First-principles data

Within transition-state theory on r2SCAN+rVV10, Mo(CO)6 adsorbed on a full inhibitor layer of benzenethiol (bound by PhSH → C6H5S* + ½ H2; 2.8 per nm²) on bare TiN(100) (1.78 nm² cell, gas at 10 Pa) (remark: not checked against measurements; its electronic state is in doubt; with estimated vibrations) is found to have a log10 θ_mol,eq (fractional, non-reactive) at 250 °C of -8.4.
HfCl4 adsorbed on a full inhibitor layer of (dimethylamino)trimethylsilane (bound by SiMe3(NMe2) → SiC5H14N* + ½ H2; 2.2 per nm²), less one molecule per cell, on bare Ru(10-10) (0.92 nm² cell, gas at 10 Pa) was studied in transition-state theory on rev-vdW-DF2//r2SCAN+rVV10 (remark: not checked against measurements; its electronic state is in doubt; r2SCAN+rVV10's magnetism here may be an artefact; with estimated vibrations), where its log10 θ_mol,eq (fractional, non-reactive) at 250 °C equals 0.0.
Tetrakis(dimethylamido)hafnium adsorbed on a full inhibitor layer of aniline (bound by aniline → C6H6N* + H*; 3.6 per nm²) on clean CoSi2(111) whose top three atomic planes are Si, Co and Si, in that order (1.10 nm² supercell, gas pressure 10 Pa) was studied in transition-state theory on r2SCAN+rVV10 (remark: not checked against measurements; with estimated vibrations), where its log10 θ_mol,eq (fractional, non-reactive) at 250 °C equals -8.8.
HfCl4 adsorbed on a full inhibitor layer of butanoic acid (bound by nPrCOOH → C4H7O2* + ½ H2; 6.1 per nm²), less one molecule per cell, on pristine Cu(111) (1.48 nm² supercell, gas pressure 10 Pa) was studied in transition-state theory on rev-vdW-DF2//r2SCAN+rVV10 (remark: not checked against measurements; it binds more strongly between the inhibitors; rates may be too high at low temperature; with estimated vibrations), where its log10 θ_mol,eq (fractional, non-reactive) at 250 °C equals -10.7.